Calculated properties

orthorhombic BaSrF$_4$ (barium strontium fluoride) (space group Pmn2$_1$), (100)-oriented surface, slab thickness = 4.0 Å / PET-MAD-S 1.6 (machine-learned potential) / surface formation energy 0.48 J/m2